DFT results

Task: estimate the r²SCAN result for Hf₀.₂₅Zr₀.₇₅O₂:Si (Pca2₁, Si on 3.12% of cation sites) (σ = 0, Zr₂₄Hf₇SiO₆₄ SQS (one configuration), homogeneous P reversal through P4_2/nmc) (remark: the same calculation in r2SCAN+rVV10 missed its lab check; real films switch at far lower fields).
Answer: intrinsic coercive field from the maximum slope of the switching path, forward 5.7 MV/cm and backward-switching intrinsic E_c, from the steepest gradient of the energy–polarization path 5.2 MV/cm